According to r²SCAN+rVV10, MgO [Fm-3m] has a formation energy of -3.03 eV/atom. In experiments on it, the formation enthalpy is -601.7 kJ/mol, or -3.1181 eV/atom (periclase, 298 K, coarse crystals).
At the DFT (LDA) level, indium(II) telluride [P63/mmc, no. 194] (remark: doubtful: it includes the strain energy of another functional's geometry) shows a formation energy of -0.28 eV/atom. When InTe (I4/mcm) is measured, the formation enthalpy is -17.2 kcal/mol (298 K).
At the DFT (PBEsol) level, AsGa4PSb2 [P-42m, no. 111] shows a formation energy of -0.19 eV/atom.
At the DFT (PBE) level, Ba4F4I3Cl [I4mm] (remark: doubtful: it includes the strain energy of another functional's geometry) shows a formation energy of -3.03 eV/atom.
According to DFT (r2SCAN), C2Ge4PbSi5 [Cm, no. 8] has a formation energy of 0.33 eV/atom.
According to MACE-MPA-0 (machine-learned potential), a two-dimensional structure of Se4SnTi [Pmn21, no. 31] (layer number N = 1) (remark: doubtful: it includes the strain energy of another functional's geometry) has a formation energy of -0.69 eV/atom.
According to DFT (PBEsol), LaO14Ta2Y5 [C2/m, no. 12] has a formation energy of -3.52 eV/atom.
According to PET-MAD-S 1.6 (machine-learned potential), Ag3As2Ca3P [P-6, no. 174] has a formation energy of -0.89 eV/atom.
According to DFT (PBE), Al4Ni3 [C2/m, no. 12] has a formation energy of -0.41 eV/atom.
At the WC level, Au4Ti [I4/m, no. 87] (remark: doubtful: it includes the strain energy of another functional's geometry) shows a formation energy of -0.32 eV/atom.
At the DFT (PBEsol) level, CuNi3 [Pm-3m, no. 221] shows a formation energy of 0.04 eV/atom.
According to SevenNet-0 (machine-learned potential), C3Ta2V [C2/c, no. 15] has a formation energy of -0.55 eV/atom.
According to PET-OMat-S+D3(BJ) (machine-learned potential), a sheet of HfZrS4 [C2/m] (1 layer) has a formation energy of -1.59 eV/atom.
At the DFT (PBE) level, PdAuSn8 [C222] (remark: doubtful: it includes the strain energy of another functional's geometry) shows a formation energy of -0.08 eV/atom.
According to DFT (r2SCAN), HfZrO4 [C2/m] has a formation energy of -3.73 eV/atom.
At the DFT (PBEsol) level, Cl2INa3 [C2/c, no. 15] shows a formation energy of -1.66 eV/atom.
At the r²SCAN+D4 level, a two-dimensional structure of ordered InSe0.5S0.5 [P-3m1, no. 164] (layer number N = 1) (remark: doubtful: it includes the strain energy of another functional's geometry) shows a formation energy of -0.65 eV/atom.
According to PET-OMAD-S (machine-learned potential), a two-dimensional structure of I2InTl has a formation energy of -0.56 eV/atom.
According to DFT (PBEsol), CdS3Sn [R-3, no. 148] (remark: doubtful: it includes the strain energy of another functional's geometry) has a formation energy of -0.48 eV/atom.
At the DFT (PBEsol) level, HfN6Nb5 [P-6m2, no. 187] shows a formation energy of -1.45 eV/atom.
At the SCAN level, Al2CdO2S2 [Imma, no. 74] (remark: doubtful: it includes the strain energy of another functional's geometry) shows a formation energy of -1.75 eV/atom.
According to MACE-MPA-0 (machine-learned potential), a two-dimensional structure of ordered W0.5Mo0.5Se2 [C2/m, no. 12] (layer number N = 1) (remark: doubtful: it includes the strain energy of another functional's geometry) has a formation energy of -0.63 eV/atom.
According to DFT (r2SCAN), thallium gallium ditelluride [I4/mcm, no. 140] has a formation energy of -0.46 eV/atom.
At the DFT (PBE) level, AuLi2P [P63/mmc, no. 194] shows a formation energy of -0.61 eV/atom.